Calculated properties

Ge(111), with one Br on each top Ge atom, etch step (*Ge)3GeBr + H2O(g) → (*Ge)2GeBr(OH) + *GeH (H2O breaking the Ge-Ge back bond), 1.25 nm² cell
functional: transition-state theory on r2SCAN+rVV10
remark: this method missed its lab check on barriers
log10 of the rate of crossing the barrier in s⁻¹ (from the gas at 1 Torr, per free site, 25 °C): -38.1
log10 of the rate of crossing the barrier in s⁻¹ (from the gas at 1 Torr, per free site, 250 °C): -20.8
log10 of the rate of crossing the barrier in s⁻¹ (from the gas at 1 Torr, per free site, 600 °C): -11.5
log10 of the rate constant of crossing the barrier in s⁻¹ (from the adsorbed state, 25 °C): -31.9

oxidation of the Al–N bond in the AlN cluster model Al(OH)$_{2}$(H$_{2}$O)-NH$_{2}$ by Br$_{2}$ in aqueous solution, 1 M etchant, +3 explicit H2O, multi-step oxidation
functional: ωB97M-V/SMD//B3LYP-D4
remark: this method missed its lab check; includes the metal's uptake of water; the metal may hold too few waters
electronic energy of the reactant complex relative to the separated reactants: -51.9 kJ/mol
electronic energy of the first transition state relative to the separated reactants (N-Br forms): 35.1 kJ/mol
electronic energy of the first intermediate relative to the separated reactants (with the bond whole and no new group other than water on the metal): -50.2 kJ/mol
electronic energy of the second intermediate relative to the separated reactants (with the bond whole and no new group other than water on the metal after the oxidant has split): -72.2 kJ/mol
electronic energy of the product complex relative to the separated reactants: -62.2 kJ/mol

monoclinic HfO2 in P21/c, In on Hf's site next to S on O's site, charge 0, spin 1/2, on the O site with 3 Hf at a mean 2.08 Å, about C1 symmetry, nucleus: O with 2 Hf at 2.06 to 2.07 Å, 1 In at 2.34 Å and 1 S at 2.36 Å, 2.36 Å from the atom with the most spin
functional: hybrid DFT (HSE06)
remark: this charge is never the stable one
net p spin on the atom (in its PAW sphere): 0.313 electrons

amorphous In-Ga oxide (In:Ga = 1:1), O atom (bonded to 3 In and 1 Ga at 1.85 to 2.42 Å), defect-free, quenched sample 5
functional: HSE06 on r2SCAN geometries
remark: such values missed their lab check; a learned potential made the glass
quadrupole coupling C_Q of ¹⁷O: -2.28 MHz

i-C3H7⁺ formation by electron-impact dissociative ionization of gas-phase Nb(i-C3H7)F$_{4}$, e⁻ + Nb(i-C3H7)F$_{4}$ → i-C3H7⁺ + NbF$_{4}$ + 2 e⁻
functional: B2GP-PLYP-D3(BJ)//ωB97X-D3(BJ)
remark: not checked against measurements
thermochemical threshold energy at 0 K: 9.51 eV

reaction Al(hfac)Cl* → AlCl* + hfac* on Al/Cu-terminated η2-CuAl(001) (axes b < c < a), hfac: hexafluoroacetylacetonate
functional: harmonic transition-state theory on optB88-vdW//rev-vdW-DF2
remark: the same calculation in rev-vdW-DF2 missed its lab check on barriers; the saddle has no imaginary mode on a rigid slab; the barrier may be too low, as DFT didn't follow the whole path
log10 of the forward rate constant in s⁻¹ (200 °C): -4.1
log10 of the forward rate constant in s⁻¹ (300 °C): -1.0
log10 of the forward rate constant in s⁻¹ (400 °C): 1.2
log10 of the backward rate constant in s⁻¹ (300 °C, per site at unit coverages): 6.8

amorphous oxide of Ga and Zn in the atomic ratio 2:1, Ga atom (bonded to 4 O; 3.62 Å from the defect) at an O vacancy (charge +2; the missing O was bonded to 3 Ga; nearest metals Ga at 1.9 Å, Ga at 1.9 Å, Ga at 2.1 Å, Ga at 3.2 Å and Zn at 3.5 Å)
functional: DFT (r2SCAN)
remark: such values missed their lab check; a learned potential made the glass; includes a lasting rearrangement of the glass
quadrupole coupling C_Q of ⁷¹Ga: 36.1 MHz
field-gradient asymmetry η: 0.54

SiH$_{2}$Cl$_{2}$(ads) → SiHCl$_{2}$(ads) + H(ads) on Mo$_{3}$Si(110) (Si termination, Br precoverage 7.4 nm⁻²), 1.35 nm² of surface per periodic cell
functional: harmonic transition-state theory on RPBE//rev-vdW-DF2
remark: the saddle has no imaginary mode on a rigid slab; the layer rearranges into a higher form than its reference, and a lower one may exist
log10 of the reaction probability per collision from the gas (300 °C, if the layer doesn't block it): -25.3

A-type La$_{2}$O$_{3}$, Co$_{La}$, M$_{tot}$ = 3 μ_B at q = -1, M$_{tot}$ = 2 μ_B at q = -2, metastable state at q = -1
functional: r2SCAN + one-dimensional multiphonon theory with HSE06 coupling
remark: it has rearranged away from the named sites; a real capture probably passes through an excited state; such values missed their lab check badly, and real capture can be far faster
direct multiphonon capture cross-section at 300 K (electron capture at charge -1): 6.3e-18 cm²

m-Hf$_{0.5}$Zr$_{0.5}$O$_{2}$ ($\bar{1}$11) slab in vacuum (P21/c, 6 cation layers), Hf and Zr in alternate planes, with 2 H2O taken up on each face, doped with 1 Si for Hf per 44 Å² cell, dopants in the outermost cation layer at the face with the higher vacuum level before doping
functional: one-shot HSE06 on r2SCAN+rVV10 orbitals and geometries
remark: not checked against measurements; includes a lasting rearrangement of the host
solution energy (taking up α-cristobalite and giving off monoclinic HfO2): 1.045 eV per Si

zinc-blende Si$_{0.5}$Ge$_{0.5}$, (Sb$_{Si}$ + O$_{i}$) complex, an ordered alloy, charge -1, atom: Ge with 3 Si at 2.37 to 2.39 Å, 1 Sb at 2.63 Å and 1 O at 2.93 Å, 2.6 Å from the defect
functional: PBEsol ΔSCF on r2SCAN geometries
remark: such values missed their lab check; one k-point can split like atoms by about 0.3 eV
core-level Ge 2p binding-energy shift (relative to the perfect crystal): -0.19 eV

1L-MoS$_{2}$, one impact of a neutral 50 eV Ar atom, incidence angle 75° from the surface normal, impact parameters 1.74 and 1.81 Å to two top-layer S atoms, slab at 0 K, depth measured from the topmost host atom, positive inward
functional: r2SCAN molecular dynamics
remark: one trajectory, not a mean
kinetic energy of the projectile (at 0.8 fs): 50.02 eV
kinetic energy of the projectile (at 5 fs): 50.01 eV
kinetic energy of the projectile (at 9.2 fs): 49.99 eV
kinetic energy of the projectile (at 13.4 fs): 49.99 eV
kinetic energy of the projectile (at 17.6 fs): 49.94 eV
kinetic energy of the projectile (at 21.8 fs): 49.77 eV

AlN, (C$_{N}$ + Li$_{Al}$) complex, charge -1, atom: C with 3 Al at 1.93 Å and 1 Li at 2.49 Å, part of the defect
functional: HSE06 ΔSCF on r2SCAN geometries
remark: such values missed their lab check
core-level C 1s binding-energy shift (relative to C on N's site at charge -1): 2.85 eV

clean rutile GeO$_{2}$(110), ordered monolayer of the thiol C18H38S (R-SH → RS* + H*, R = octadecyl, H* on a surface anion), grafting density 3.74 molecules/nm², 2 per simulation cell
functional: r2SCAN+rVV10 on rev-vdW-DF2 geometries
remark: this kind of calculation missed its lab check; sensitive to the slab's thickness; such changes were mostly too negative
change in work function on coating (the step in the vacuum level, with no band bending): -1.84 eV

otherwise unpassivated Al$_{0.25}$Ga$_{0.75}$N(10$\bar{1}$0) surface, reaction Mg(C5H5)2(g) + NH2* → NH(MgC5H5)* + C5H6(g) (exchange with a surface group; the two bonds swap partners) at a surface Ga atom, H on an adjacent N, 1.29 nm² surface cell
functional: RPBE//r2SCAN+rVV10
remark: not checked against measurements; a higher saddle may lie on the way; crowded by its periodic images; one random arrangement of the alloy; the saddle covers only a later part of the step; the saddle covers only part of the step
reverse barrier (from the adsorbed products): 0.87 eV

splitting of the silicon model compound SiF$_{3}$-Si(OH)$_{3}$ at the Si-Si bond by the OH⁻ anion in water, 3 added explicit waters, c(etchant) = 1 mol/L, along the associative path
functional: ωB97M-V/SMD//B3LYP-D4
remark: this method missed its lab check
electronic energy of the reactant complex relative to the separated reactants: -110.1 kJ/mol
electronic energy of the first transition state relative to the separated reactants (Si-O forms and 2 H transfers): -84.9 kJ/mol
electronic energy of the intermediate relative to the separated reactants (adduct): -162.0 kJ/mol
electronic energy of the second transition state relative to the separated reactants (Si-Si breaks and H transfer): -62.7 kJ/mol
electronic energy of the product complex relative to the separated reactants: -303.5 kJ/mol